Simulation summary

amorphous SiO2 with 4.1 OH per nm², C atom (in a molecule with no bond to the surface; bonded to 3 H and C) of intact adsorbed Si(nPr)Cl3, coverage 0.69 per nm² by PBEsol ΔSCF on r2SCAN+rVV10 geometries (remark: its lab check passed, but had no case like this; one small patch, and a learned potential made the glass; the surface is metastable, as it has a lower form) -> C 1s XPS peak position on a binding-energy scale zeroed at the adsorbate-free surface's vacuum level and calibrated with one measured line 289.44 eV